We ran HSE06 + transition-state theory with r2SCAN prefactors on V_O defect in amorphous In-Ga-Zn oxide, In/Ga/Zn = 2/3/1 (mean value over the sites) (remark: a learned potential made the glass; not checked against measurements) and found that its log10 rate constant (s⁻¹) at 100 °C for the lowest-barrier vacancy migration step, q = +2 is 3.8. When the band of the umbrella of CH3 bonded to C (mixed with the wag of CH2 bonded to C and N; 8 modes per cell) at the reacting site after the step O-H* + Hf(NEt2)4 → O-Hf(NEt2)3* + HNEt2 on (101) surface of α-cristobalite SiO2 with 4.9 Q³ silanols/nm² (supercell cross-section 1.6 nm²) is calculated with r2SCAN+rVV10 (remark: such values missed their lab check in r2SCAN+rVV10; the product may have lower forms), the ω_harm (intensity-weighted mean) is 1379 cm⁻¹ and the ω_harm (D in place of H) is 1099 cm⁻¹. We ran rev-vdW-DF2 on an isolated Re adatom on clean Ta-terminated θ-TaN(0001) and found that its shortest interatomic distance to Ta at the top of the lowest hopping barrier is 2.43 angstrom, its adatom height at the transition state of the easiest hop, relative to the clean surface's outermost atom is 1.85 angstrom, its Bader charge at the transition state for the most favourable hop is -0.86 e and its absolute Hirshfeld spin moment of the adatom at the saddle point of the easiest hop is 0.00 Bohr magnetons. We ran DFT (r2SCAN) on an O atom (bonded to 1 In, 1 Ga and 2 Zn; 3.56 Å from the defect) at interstitial H (charge +1; as a hydroxyl; nearest metals Ga at 2.4 Å, Ga at 2.5 Å, Zn at 2.8 Å, In at 3.4 Å and Zn at 3.5 Å) in amorphous In-Ga-Zn oxide (In:Ga:Zn = 1:3:6) (remark: not checked against measurements; a learned potential made the glass; without the cell's charged background, about 0.2 eV higher per unit of positive charge; with the core hole its sign may differ) and found that its O 1s binding energy shift in the initial-state approximation, relative to the O mean in the pristine film is 0.08 eV and its initial-state ΔBE(O 1s) vs. the same atom without the defect is 0.18 eV.